DFT results

formula & symmetry & system & functional & softest optical mode frequency at q = 0 (negative if unstable) [cm^-1] & mean high-frequency relative permittivity & polarization-averaged long-wavelength refractive index \\
\hline
monoclinic Lu$_4$N$_2$O$_3$ & C2/m & lattice fixed to that of La$_4$N$_2$O$_3$ & r2SCAN & -124.2 & 4.590 & 2.142 \\